Simulation summary

At the MACE-MPA-0 (machine-learned potential) level, InAl6P7 [Imm2] shows a bulk modulus of 92 GPa.
At the DFT-PBEsol level, CsRbSiH6 [F-43m] shows a bulk modulus of 19 GPa.
At the DFT-PBEsol level, Ti2ZnGe3 [Amm2] shows a bulk modulus of 122 GPa.
According to PET-OMat-S (machine-learned potential), MgTiPt2 [P4/mmm] has a bulk modulus of 129 GPa.
At the SevenNet-l3i5 (machine-learned potential) level, TiNi6P4 [P-6m2] shows a bulk modulus of 205 GPa.
At the Stillinger-Weber (force field) level, Cd4S2SeTe [I-42m] shows a bulk modulus of 54 GPa.
At the DFT-PBEsol level, Be2CdZnTe4 [I-4] shows a bulk modulus of 52 GPa.
At the DFT-PBEsol level, CoNi5 [Cmmm] shows a bulk modulus of 232 GPa.